Calculated properties

ScInN2 (Pmc2_1, #26); PET-OMAD-S (machine-learned potential); lowest Γ-point phonon frequency excluding acoustic modes (imaginary reported as negative) 77.02 cm^-1